DFT results

- Bi2TeO6 [Aea2, #41]: DSH computed band gap E_g 3.36 eV